crystal	system	method	remark	base-10 logarithm of the defect diffusivity in cm²/s at 100 °C in the +2 charge state	base-10 logarithm of the defect diffusivity in cm²/s at 200 °C in the +2 charge state	base-10 logarithm of the defect diffusivity in cm²/s at 300 °C in the +2 charge state	base-10 logarithm of the defect diffusivity in cm²/s at 400 °C in the +2 charge state
an O vacancy in amorphous InGaZnO4 (cooled at 3 K/ps)	168-atom sample no. 8	DD-PBE0 + transition-state theory with r²SCAN prefactors	a learned potential made the glass; not checked against measurements; corrected for the glass's own relaxation	-23.5	-18.8	-15.8	-13.7